{"compound": "clean amorphous InGaZnO4 after replacing O with 2 F at 0.9 nm⁻²", "system": "recoil ejection of F from the surface, kick along the outward normal to the F atom, which has 1 F-In and 1 F-Ga bonds to the surface and is outermost, 1.16 nm² cell at 0 K, one trajectory after a recoil of 6.613 eV", "method": "r²SCAN molecular dynamics", "remark": "a learned potential made the glass", "out-of-plane kinetic energy of the fluorine atom at 6.74 fs [eV]": 5.64, "out-of-plane kinetic energy of the fluorine atom at 14.35 fs [eV]": 4.07, "out-of-plane kinetic energy of the fluorine atom at 21.78 fs [eV]": 2.97, "out-of-plane kinetic energy of the fluorine atom at 32.32 fs [eV]": 2.04, "out-of-plane kinetic energy of the fluorine atom at 44.68 fs [eV]": 1.52, "out-of-plane kinetic energy of the fluorine atom at 58.57 fs [eV]": 1.22}
{"compound": "monoclinic HfO2", "space_group": "P21/c", "system": "Sn on Hf's site next to interstitial H, net spin 1 μB at charge -2 and 0 μB at charge -3", "method": "HSE06", "remark": "one charge is never the lowest (negative U); the pair isn't bound at some charges; such values missed their lab check", "Franck–Condon relaxation energy in charge state -2 after a vertical transition from charge state -3 [eV]": 1.24, "S_HR in charge state -2, from the geometry of charge state -3": 33, "effective vibrational energy ħΩ of the charge -2 state along the -2/-3 configuration coordinate [meV]": 32, "Franck–Condon relaxation energy in charge state -3 after a vertical transition from charge state -2 [eV]": 1.19, "S_HR in charge state -3, from the geometry of charge state -2": 33, "effective vibrational energy ħΩ of the charge -3 state along the -2/-3 configuration coordinate [meV]": 30}
{"compound": "cubic BP", "system": "Pd substitutional on B", "method": "DD-RSH-CAM", "luminescence band width at 300 K for capture of an electron by the defect with charge +1 [eV]": 0.23}
{"compound": "hydroxylated (-111) surface of monoclinic ZrO2 with 4.5 bridging OH groups per nm²", "system": "N atom (in C2H6NZr; bonded to 2 C and Zr) of the adsorbed product of the step O-H* + (O)2Zr(NMe2)2* → (O)3Zr(NMe2)* + HNMe2 (earlier: Zr(NMe2)4 binds at O-H and loses NMe2 as HNMe2, then the grafted group loses NMe2 as HNMe2 to another O-H), areal coverage of 0.75 per square nanometer", "method": "r²SCAN ΔSCF on r²SCAN+rVV10 geometries", "remark": "not checked against measurements; the product may have lower forms", "core-level shift (CLS) of N 1s relative to N with 2 C and one Zr as bonded neighbours in the isolated Zr(NMe2)4 molecule [eV]": -0.88, "initial-state contribution to the N 1s core-level shift relative to N bonded to 2 C and Zr in gas-phase Zr(NMe2)4 [eV]": -0.09, "ΔBE_FS(N 1s) vs. N bonded to 2 C and Zr in gas-phase Zr(N(CH3)2)4 [eV]": -0.79}
{"compound": "Mo substituting for Al at the Σ5 (310)[001] symmetric tilt grain boundary in L12 Al3Sc", "system": "0.95 solute atoms per nm²", "method": "r²SCAN", "minimum Mo-Al internuclear distance [Å]": 2.56, "minimum Mo-Sc internuclear distance [Å]": 3.09, "normal expansion relative to the clean grain boundary [Å]": -0.01}
{"compound": "ordered AlSb0.125As0.875", "space_group": "No. 216", "system": "Cr substitutional on Al, ordered-alloy host, Wyckoff position 16e, coordinated by 3 As and 1 Sb (mean bond length 2.49 Å), elemental reservoirs", "method": "HSE06", "remark": "a hybrid suits this metal reservoir poorly; not checked against measurements", "ΔH_f (E_F = E_VBM + E_g/2) [eV]": 1.68, "equilibrium charge state for a mid-gap Fermi level [e]": 0.00, "formation energy at the VBM for charge state +1 [eV]": 1.51, "formation energy at the VBM for charge state 0 [eV]": 1.68, "formation energy at the VBM for charge state -1 [eV]": 2.61}
{"compound": "surface reaction CH3C(O)CHCCH2_ads → CH2CCHC(CH2)O_ads + H_ads on RuAl(110), Al/Ru termination", "method": "r²SCAN+rVV10//rev-vdW-DF2", "remark": "not checked against measurements; the slab's lower magnetic state isn't used", "ΔE of reaction with adsorbates at infinite separation [eV]": -0.25}
{"compound": "4H-SiC", "system": "complex of an O substitutional on C and a Ti substitutional on Si, 4H polytype, charge -1, spin 1/2, on the hexagonal site of C and the quasi-cubic site of Si, about Cs symmetry, nucleus: Si with 4 C at 1.84 to 1.91 Å, 3.34 Å from the atom with the most spin, mean of 2 alike", "method": "r²SCAN on HSE06 geometries", "atomic spin population (Voronoi partitioning) [electrons]": 0.006}